transition-state theory on rev-vdW-DF2//r2SCAN+rVV10 run on amorphous Si3N4 with surface densities of 4.3 NH2 and 4.3 NH per nm², reaction Mo(MeCp)(CO)2(NO) → Mo(MeCp)(CO)(NO)* + CO (Mo(MeCp)(CO)2(NO) = dicarbonyl(methylcyclopentadienyl)(nitrosyl)molybdenum) at a full inhibitor layer of acetic acid (bound by AcOH + NH2* → C2H3O2* + NH3; 4.3 per nm²), at a gas pressure of 10 Pa, in a 1.16 nm² simulation cell (remark: not checked against measurements; an unconfirmed saddle; its edge-sharing tetrahedra may be unusually reactive; one patch of a glass that a learned potential made; the slab has a lower form; with estimated vibrations) finished: log10 of the rate constant of the reaction from the adsorbed state in s⁻¹ (250 °C) = -14.1
transition-state theory on optB88-vdW//r2SCAN+rVV10 run on amorphous SiO2 with 4.1 OH per nm², reaction O-H* + Ru(cymene)(chd) → O-Ru(chd)(cymene·H)* (Ru(cymene)(chd) = (1,3-cyclohexadiene)(p-cymene)ruthenium), 1.45 nm² cell, gas at 10 Pa (remark: r2SCAN+rVV10 missed its lab check on sticking probabilities; a lower path may exist; one patch of a glass that a learned potential made; the adsorbed and transition states count from slightly different forms of the surface; the reference surface relaxed to a lower form; the slab has a lower form; with estimated vibrations) finished: log10 of the rate constant of the reaction from the adsorbed state in s⁻¹ (250 °C) = -0.5
transition-state theory on optB88-vdW//r2SCAN+rVV10 run on pristine Ru(0001), reaction [C5H7O2]* + Ru(tmm)(CO)3 → [C5H7O2]Ru(tmm)(CO)2* + CO (Ru(tmm)(CO)3 = tricarbonyl(trimethylenemethane)ruthenium) at a full inhibitor layer of acetylacetone (enol) (bound by Hacac → C5H7O2* + ½ H2; 2.5 per nm²), at a gas pressure of 10 Pa, in a 1.57 nm² simulation cell (remark: not checked against measurements; with estimated vibrations) finished: log10 of the rate constant of the reaction from the adsorbed state in s⁻¹ (250 °C) = -1.5
transition-state theory on optB88-vdW//r2SCAN+rVV10 run on amorphous Al2O3 with 7.2 OH per nm², reaction Mo(C6H6)2 → Mo(C6H6)* + C6H6 at a full inhibitor layer of bis(dimethylamino)dimethylsilane (bound by SiMe2(NMe2)2 + H* → SiC4H12N* + C2H7N; 1.8 per nm²), 1.11 nm² cell, gas at 10 Pa (remark: not checked against measurements; from a constrained structure, not a true saddle; one patch of a glass that a learned potential made; the slab has a lower form; with estimated vibrations) finished: log10 of the rate constant of the reaction from the adsorbed state in s⁻¹ (250 °C) = -1.5
transition-state theory on HSE06-D3(BJ)//r2SCAN+rVV10 run on hydroxylated monoclinic ZrO2 (-111) surface with a bridging OH density of 4.5 nm⁻², reaction MoCl5 → MoCl4* + Cl* at a full inhibitor layer of acetylacetone (enol) (bound by Hacac + OH* → C5H7O2* + H2O; 3.0 per nm²), at a gas pressure of 10 Pa, in a 1.33 nm² simulation cell (remark: not checked against measurements; an unconfirmed saddle; the adsorbed precursor is ionized, so this holds only at about one per cell; with estimated vibrations) finished: log10 of the rate constant of the reaction from the adsorbed state in s⁻¹ (400 °C) = 8.3
transition-state theory on rev-vdW-DF2//r2SCAN+rVV10 run on bare TiN(100) surface, reaction Mo(PhEt)2 → Mo(PhEt)* + PhEt* (Mo(PhEt)2 = bis(ethylbenzene)molybdenum) at a full inhibitor layer of acetic acid (bound by AcOH → C2H3O2* + ½ H2; 5.6 per nm²), at a gas pressure of 10 Pa, in a 1.78 nm² simulation cell (remark: not checked against measurements; from a constrained structure, not a true saddle; its electronic state is in doubt; with estimated vibrations) finished: log10 of the rate constant of the reaction from the adsorbed state in s⁻¹ (250 °C) = -55.1
transition-state theory on optB88-vdW//r2SCAN+rVV10 run on amorphous HfO2 film surface with an areal OH density of 6.7/nm², reaction Ta(NMe2)5 → Ta(NMe2)4* + NMe2* (with one of the surface's OH pulled off it and onto the Ta, so that the unit has no bond to the surface; Ta(NMe2)5 = pentakis(dimethylamido)tantalum), at a gas pressure of 10 Pa, in a 1.19 nm² simulation cell (remark: r2SCAN+rVV10 missed its lab check on sticking probabilities; a lower, reacted state exists; one patch of a glass that a learned potential made; with estimated vibrations) finished: log10 of the rate constant of the reaction from the adsorbed state in s⁻¹ (250 °C) = 2.5
transition-state theory on rev-vdW-DF2//r2SCAN+rVV10 run on pristine Mo(110), reaction Mo(CO)6 → Mo(CO)5* + CO* at a full inhibitor layer of butanoic acid (bound by nPrCOOH → C4H7O* + O* + ½ H2; 3.9 per nm²), at a gas pressure of 10 Pa, in a 1.54 nm² simulation cell (remark: not checked against measurements; an unconfirmed saddle; the inhibitors move aside, over an unknown barrier; with estimated vibrations) finished: log10 of the rate constant of the reaction from the adsorbed state in s⁻¹ (250 °C) = -9.6
transition-state theory on optB88-vdW//r2SCAN+rVV10 run on AlN(0001), with NH2 on three in four of the top Al atoms and NH3 on the rest, carrying the product of N-H* + Mo(NtBu)2(NMe2)2 → N-Mo(NtBu)2(NMe2)* + HNMe2, reaction Mo(NtBu)2(NMe2)* + H2 → MoH(NtBu)(NHtBu)(NMe2)*, at a gas pressure of 10 Pa, in a 1.00 nm² simulation cell (remark: not checked against measurements; the polar slab has an unscreened field; the precursor's own reaction is doubtful; with estimated vibrations) finished: log10 of the rate constant of the reaction from the adsorbed state in s⁻¹ (250 °C) = -8.7
transition-state theory on HSE06-D3(BJ)//r2SCAN+rVV10 run on amorphous TiO2 film surface with an areal OH density of 4.1/nm², reaction [C5H7O2]* + Ru(tmm)(CO)3 → [C5H7O2]Ru(tmm)(CO)2* + CO (Ru(tmm)(CO)3 = tricarbonyl(trimethylenemethane)ruthenium) at a full inhibitor layer of acetylacetone (enol) (bound by Hacac + OH* → C5H7O2* + H2O; 2.0 per nm²), less one molecule per cell,, at a gas pressure of 10 Pa, in a 1.46 nm² simulation cell (remark: not checked against measurements; an unconfirmed saddle; one patch of a glass that a learned potential made; with estimated vibrations) finished: log10 of the rate constant of the reaction from the adsorbed state in s⁻¹ (250 °C) = -6.8
transition-state theory on optB88-vdW//r2SCAN+rVV10 run on amorphous MoO3 with 4.1 OH per nm² (a model of molybdenum's native oxide), reaction Hf(NMe2)4 → Hf(NMe2)3* + NMe2* (Hf(NMe2)4 = tetrakis(dimethylamido)hafnium) at a full inhibitor layer of acetic acid (bound by AcOH + OH* → C2H3O2* + H2O; 4.1 per nm²), 1.46 nm² cell, gas at 10 Pa (remark: not checked against measurements; a lower path may exist; from a constrained structure, not a true saddle; includes a rearrangement of the surface; one patch of a glass that a learned potential made; other bonds change too; the reference layer relaxed to a lower form; with estimated vibrations) finished: log10 of the rate constant of the reaction from the adsorbed state in s⁻¹ (250 °C) = 7.4
transition-state theory on optB88-vdW//r2SCAN+rVV10 run on bare Cu(111), reaction [C2H3O2]* + MoO2Cl2 → Cl* + [C2H3O2]MoO2Cl* at a full inhibitor layer of acetic acid (bound by AcOH → C2H3O2* + ½ H2; 6.7 per nm²), 1.48 nm² cell, gas at 10 Pa (remark: not checked against measurements; from a constrained structure, not a true saddle; the top may be a constrained point on the way into the layer; with estimated vibrations) finished: log10 of the rate constant of the reaction from the adsorbed state in s⁻¹ (400 °C) = 8.0
transition-state theory on rev-vdW-DF2//r2SCAN+rVV10 run on pristine W(110), reaction thiophene → C4H3S* + H* (by C-H scission), at a gas pressure of 10 Pa, in a 1.13 nm² simulation cell (remark: this method missed its lab check on sticking probabilities; with estimated vibrations) finished: log10 of the rate constant of the reaction from the adsorbed state in s⁻¹ (250 °C) = 5.6